Computed values

formula  system  functional  remark  result
a shorted capacitor of polar (Pca21) HfO2 (001) between Au(111) electrodes  8 cation planes thick, fcc Au strained to fit the film, abrupt single-domain model, polarization counted from cubic fluorite  RPBE on r2SCAN+rVV10 geometries  not checked against measurements; an electrode reconstructed  electric field across the film thickness (negative when opposing the polarisation) 0.0 MV/cm
substitutional fluorine impurity (F_O) in low-density (5.53 g cm⁻³) amorphous InGaZnO4  -  DD-PBE0  a learned potential made the glass; not checked against measurements; some of its traps are shallow in r2SCAN, and may ionise in a larger cell  σ of ε(+1/-1) over sites 0.27 eV
fluorinated m-HfO2(-111), F areal density 18.3 × 10¹⁴ cm⁻²  ligand transfer F* + Ga(CH3)3 → CH3* + GaF(CH3)2, which hands CH3 to a top Hf atom (originally bonded to 5 F and 3 O), 1.31 nm² cell  r2SCAN+rVV10  the starting site has a lower form; the surface is metastable, as it has a lower form  Bader charge of the reacting Hf atom at the transition state 2.75 e; Bader charge of the reacting F atom at the transition state -0.74 e; Bader charge of the reacting Ga atom at the transition state 1.46 e; Bader charge of the reacting C atom at the transition state -0.50 e
clean Mo(110)  O atom (bonded to C, and to Mo of the surface) of intact adsorbed benzaldehyde, coverage 0.89 per nm²  r2SCAN ΔSCF on r2SCAN+rVV10 geometries  not checked against measurements  core-level O 1s binding-energy shift (relative to O bonded to C in gaseous benzaldehyde, after adding the adsorbate-free surface's work function) -1.84 eV; initial-state part of the O 1s shift (relative to O bonded to C in gaseous benzaldehyde, after adding the adsorbate-free surface's work function) 1.25 eV; final-state (screening) part of the O 1s shift (relative to O bonded to C in gaseous benzaldehyde, after adding the adsorbate-free surface's work function) -3.09 eV
the gas-phase dissociation TiCl3(NHtBu) → TiCl2(NHtBu) + Cl  -  ωB97M-V//ωB97X-D3(BJ)  not checked against measurements  bond dissociation energy (BDE) at 0 K 3.91 eV
OH-covered a-SiO2 with 4.1 OH nm⁻²  reaction O-H* + Si2H6 → O-SiH3* + SiH4 (first ligand exchange), 1.45 nm² cell  transition-state theory on RPBE//r2SCAN+rVV10  r2SCAN+rVV10 missed its lab check on barriers; one patch of a glass that a learned potential made  log10 of the rate in s⁻¹ per unoccupied site for gas-phase reactant at 1 Torr crossing the barrier at 100 °C -26.3; log10 of the rate in s⁻¹ per unoccupied site for gas-phase reactant at 1 Torr crossing the barrier at 200 °C -20.5; log10 of the rate in s⁻¹ per unoccupied site for gas-phase reactant at 1 Torr crossing the barrier at 300 °C -16.7; log10 of the rate in s⁻¹ per unoccupied site for gas-phase reactant at 1 Torr crossing the barrier at 400 °C -13.9
anatase-phase TiO2 in which tin replaces 1 of the titanium atoms in 8 formula units  (001) film at -2% biaxial strain, space group P-42m, the ideal anatase cell's axes a ≤ b  r2SCAN+rVV10  this method missed its lab check; its symmetry isn't settled; r2SCAN+rVV10 missed a lab check of how strain shifts anatase's soft mode  soft-mode frequency along the a axis 267 1/cm; polar soft-mode frequency ω_SM along b 267 1/cm; polar soft-mode frequency ω_SM along c 306 1/cm; fraction of the a-axis ionic permittivity due to the soft mode 0.53; soft-mode fraction of the ionic dielectric tensor component ε_ion,bb 0.53; c-axis soft-mode contribution normalized to the c-axis ionic dielectric constant 0.39
fluorine-passivated Si(100)-2×1 surface with one fluorine atom on each dimer atom  etch step F2(g) → F (on a further Si and a further Si) + F (on the site's neighbour Si), with the surface's Si-Si parted (the first reaction of F2 near the C-Si back bond of (*Si)2(*SiF)CF; C in place of the reacting Si atom), 1.18 nm² cell  r2SCAN+rVV10  this method missed its lab check on barriers; another bond may react more easily  E_a (from the adsorbed state) 0.06 eV; transition state energy E_TS referenced to the free reactants -0.11 eV; energy barrier for the reverse reaction 6.04 eV; effective activation energy E_a,eff (greatest rise from any state to any later state) 0.06 eV